Calculated properties

Formula, Space group, Case, Theory, Remark, Result
vacancy-ordered double perovskite Rb2PtBr6, Fm-3m, "neutral Pt vacancy, 36-atom cell, from the pure elements", MACE-MPA-0 (machine-learned potential), -, formation energy 3.98 eV
trigonal AlFe2Co3, No. 164, -, PBE, -, density of states within about 0.4 eV of the Fermi level 0.478 states/eV per atom; spin polarisation near the Fermi level -19.61 %; largest spin moment on one atom 2.762 μB
InGaAlAs3, Imm2, "(010) surface, 4.2 Å film", PBEsol, doubtful: it includes the strain energy of another functional's geometry, surface energy 0.55 J/m²
rhombohedral lead fluoride, No. 166, "S dopant on a F site, doped at 1 in 16, biaxially strained by -3% in the (111) plane", LDA, -, net spin moment of the cell 1 μB; largest spin moment on one atom 0.477 μB
Tl2ZnGeSe4, I-42m, "(100) surface, 11.9 Å film", PBEsol, -, ionization potential 5.54 eV
ZrGe, Pnma, "(100) surface, 14.2 Å film", AM05, -, density of states within about 0.2 eV of the Fermi level 0.511 states/eV per atom
Ge2Sb2Te5, Cm, "Al substituting for Ge (site 2 of 2), 1 in 8", PBEsol, -, lattice constant a 13.31 Å; lattice constant b 6.044 Å; lattice constant c 9.409 Å; mean distance from the doped site to its 6 nearest neighbours 2.867 Å; change in volume per atom -0.704 %
K2PbSiTe4, C2/m, -, PBE, -, density of states within about 0.4 eV of the Fermi level 0.518 states/eV per atom